Al3Ga3P2As4 (Cm) was studied in DFT-PBEsol, where its crystallographic density D_x equals 4.113 g/cm3, its mean nearest-neighbour distance equals 2.402 Å, its a-axis lattice constant equals 17.24 Å, its unit-cell edge length b equals 3.960 Å, its unit-cell edge length c equals 7.920 Å and its lattice angle β of the conventional cell equals 103.3 degrees. Na3ZnYSe4 (P-43m) was studied in DFT-PBE, where its crystallographic density D_x equals 3.493 g/cm3, its mean nearest-neighbour distance equals 2.719 Å, its a-axis lattice constant equals 6.352 Å and its average distance from the Zn site to its 4 nearest neighbors equals 2.694 Å. Within DFT-PBEsol, VS2 (Pa-3) (+1% biaxial strain in the (001) plane) is found to have a crystallographic density D_x of 3.946 g/cm3, a mean nearest-neighbour distance of 2.380 Å, a shortest S–neighbor distance in the first coordination shell of 2.380 Å, a longest S–X distance (X = first-shell neighbor) of 2.664 Å and a strain component in the direction normal to (001) of -0.649 %. Within DFT-PBE, CsCl-type FeAl (+2% biaxial strain in the (001) plane) is found to have a crystallographic density D_x of 5.643 g/cm3, a mean nearest-neighbour distance of 2.512 Å, a shortest Fe–neighbor distance in the first coordination shell of 2.512 Å, a longest Fe–X distance (X = first-shell neighbor) of 2.512 Å and a strain component in the direction normal to (001) of -2.207 %. Measurements on unstrained FeAl (Pm-3m) find a density of 5.585 g/cm³ (X-ray). orthorhombic NaNbO3 (sodium niobium oxide) (Amm2) was studied in DFT-PBEsol, where its crystallographic density D_x equals 4.407 g/cm3, its mean nearest-neighbour distance equals 2.016 Å, its a-axis lattice constant equals 3.911 Å, its unit-cell edge length b equals 5.595 Å, its unit-cell edge length c equals 5.644 Å and its average distance from the Na site to its 12 nearest neighbors equals 2.806 Å. In the lab, NaNbO3 (orthorhombic, Pbcm) shows a density of 4.55 g/cm³. Within DFT-PBEsol, rhombohedral Ba3RhMn2O9 (barium rhodium manganese oxide) (R3m) is found to have a crystallographic density D_x of 6.593 g/cm3, a mean nearest-neighbour distance of 2.095 Å, an a-axis lattice constant of 5.615 Å, a unit-cell edge length c of 21.27 Å and an average distance from the Rh site to its 6 nearest neighbors of 1.987 Å. Within DFT-PBE, orthorhombic Ti2NbNiSi8 (titanium niobium nickel silicide) (Pmm2) is found to have a crystallographic density D_x of 4.601 g/cm3, a mean nearest-neighbour distance of 2.481 Å, an a-axis lattice constant of 3.552 Å, a unit-cell edge length b of 3.596 Å, a unit-cell edge length c of 13.34 Å and an average distance from the Ni site to its 10 nearest neighbors of 2.569 Å. Within DFT-PBEsol, B3 ZnO is found to have a crystallographic density D_x of 5.735 g/cm3, a mean nearest-neighbour distance of 1.971 Å, an a-axis lattice constant of 4.551 Å and an average distance from the O site to its 4 nearest neighbors of 1.971 Å. Measurements on it find a = 4.47 Å (zinc-blende). Measurements on ZnO (zincite, P63mc) find a density of 5.675 g/cm³ (at STP). Within DFT-PBEsol, orthorhombic intermetallic Nb4Ga3Al (Pmmm) is found to have a crystallographic density D_x of 7.836 g/cm3, a mean nearest-neighbour distance of 2.800 Å, an a-axis lattice constant of 2.804 Å, a unit-cell edge length b of 5.603 Å, a unit-cell edge length c of 8.199 Å and an average distance from the Nb site to its 12 nearest neighbors of 2.835 Å. Within DFT-PBEsol, CuCd3 (Pm-3m) is found to have a crystallographic density D_x of 9.351 g/cm3, a mean nearest-neighbour distance of 2.930 Å, an a-axis lattice constant of 4.144 Å and an average distance from the Cu site to its 12 nearest neighbors of 2.930 Å. CdZnO2 (Cm) (P1 order with 54% unlike pairs) was studied in DFT (r2SCAN), where its crystallographic density D_x equals 6.215 g/cm3, its mean nearest-neighbour distance equals 2.038 Å, its a-axis lattice constant equals 11.00 Å, its unit-cell edge length b equals 6.835 Å, its unit-cell edge length c equals 8.100 Å and its lattice angle β of the conventional cell equals 132.6 degrees. Within DFT-PBE, tetragonal TaSbSe5 (I4mm) is found to have a crystallographic density D_x of 3.523 g/cm3, a mean nearest-neighbour distance of 2.510 Å, an a-axis lattice constant of 6.609 Å, a unit-cell edge length c of 15.05 Å and an average distance from the Se site to its 2 nearest neighbors of 2.663 Å. Within DFT-PBEsol, tetragonal InGa2B2As5 (I-4m2) is found to have a crystallographic density D_x of 5.489 g/cm3, a mean nearest-neighbour distance of 2.284 Å, an a-axis lattice constant of 3.755 Å, a unit-cell edge length c of 27.92 Å and a mean radius of the first coordination shell around the arsenic site of 2.292 Å. GeSe2 (P42/nmc) was studied in PBE+D3(BJ), where its crystallographic density D_x equals 5.089 g/cm3, its mean nearest-neighbour distance equals 2.405 Å, its a-axis lattice constant equals 3.702 Å and its average distance from the Se site to its 2 nearest neighbors equals 2.405 Å. Measurements on GeSe2 (orthorhombic) find a density of 4.345 g/cm³. Within DFT-PBEsol, trigonal SnCSi (P3m1) is found to have a crystallographic density D_x of 4.873 g/cm3, a mean nearest-neighbour distance of 2.071 Å, an a-axis lattice constant of 3.667 Å, a unit-cell edge length c of 18.58 Å and an average distance from the C site to its 4 nearest neighbors of 2.133 Å. tetragonal BaCo2As2 (barium cobalt arsenide) (I4/mmm) (at 20 GPa) was studied in DFT-PBEsol, where its crystallographic density D_x equals 8.479 g/cm3, its mean nearest-neighbour distance equals 2.403 Å and its average distance from the Co site to its 4 nearest neighbors equals 2.233 Å. Within DFT-PBE, thiospinel Co3S4 (+1% biaxial strain in the (001) plane) is found to have a crystallographic density D_x of 5.010 g/cm3, a mean nearest-neighbour distance of 2.171 Å, a shortest S–neighbor distance in the first coordination shell of 2.136 Å, a longest S–X distance (X = first-shell neighbor) of 2.267 Å and a strain component in the direction normal to (001) of -1.040 %. When unstrained Co3S4 (linnaeite, Fd-3m) is measured, the density is 4.8 g/cm³. Within DFT-PBE, CoMn3Te4 (C2/m) is found to have a crystallographic density D_x of 7.074 g/cm3, a mean nearest-neighbour distance of 2.750 Å, an a-axis lattice constant of 13.93 Å, a unit-cell edge length b of 4.070 Å, a unit-cell edge length c of 7.047 Å and a lattice angle β of the conventional cell of 120.4 degrees. Within DFT-PBEsol, cubic intermetallic Zr3Sn (Fm-3m) is found to have a crystallographic density D_x of 7.627 g/cm3, a mean nearest-neighbour distance of 3.027 Å, an a-axis lattice constant of 6.991 Å and an average distance from the Zr site to its 8 nearest neighbors of 3.027 Å. hexagonal intermetallic Zr5AgSn3 (P6_3/mcm) was studied in DFT (r2SCAN), where its crystallographic density D_x equals 7.802 g/cm3, its mean nearest-neighbour distance equals 2.931 Å, its a-axis lattice constant equals 8.732 Å, its unit-cell edge length c equals 5.931 Å and its average distance from the Ag site to its 8 nearest neighbors equals 2.911 Å. cubic RbWO3 (rubidium tungsten oxide) (Pm-3m) was studied in DFT (r2SCAN), where its crystallographic density D_x equals 8.433 g/cm3, its mean nearest-neighbour distance equals 2.148 Å, its a-axis lattice constant equals 3.968 Å and its average distance from the Rb site to its 12 nearest neighbors equals 2.806 Å. Sn4C3Ge (R3m) was studied in rev-vdW-DF2, where its crystallographic density D_x equals 6.370 g/cm3, its mean nearest-neighbour distance equals 2.258 Å, its a-axis lattice constant equals 3.711 Å, its unit-cell edge length c equals 38.26 Å and its mean radius of the first coordination shell around the tin site equals 2.240 Å. Within DFT-PBEsol, trigonal intermetallic NiZnPb2 (P-3m1) is found to have a crystallographic density D_x of 10.82 g/cm3, a mean nearest-neighbour distance of 2.628 Å, an a-axis lattice constant of 4.351 Å, a unit-cell edge length c of 5.041 Å and an average distance from the Pb site to its 6 nearest neighbors of 2.815 Å. K2AgAlCl6 (Fm-3m) (+0.8% biaxial strain in the (001) plane) was studied in DFT-PBE, where its crystallographic density D_x equals 2.684 g/cm3, its mean nearest-neighbour distance equals 2.635 Å, its shortest Ag–neighbor distance in the first coordination shell equals 2.684 Å, its longest Ag–X distance (X = first-shell neighbor) equals 2.759 Å and its strain component in the direction normal to (001) equals -0.759 %.